Computed values

LDA predicts that C1 Mg3 Te1 (space group Pm-3m, no. 221) (remark: without LO-TO splitting) has a highest phonon wavenumber at q = 0 (without LO–TO splitting) of 533 1/cm. PW91 gives Ni1 Pt1 (space group R-3m, no. 166) a magnetic moment per atom of 0.50 μB/atom. In experiments on Ni1 Pt1 (disordered, Fm-3m), the saturation moment per atom is 0.25 μB (disordered, vibrating sample magnetometer).